Q: What does r2SCAN+U+rVV10 give for CoMn5O12 (space group C2/m) (at 300 K)?
A: The κ_ph is 99 W/mK, the lattice thermal conductivity without isotope scattering is 99 W/mK, the lattice contribution to the thermal conductivity with 100 nm grains is 50 W/mK, the thermal diffusivity of the lattice is 36 mm²/s, the C_V is 2.72 MJ/(m³ K) and the heat-capacity-weighted anharmonic linewidth-to-frequency ratio in percent is 0.33.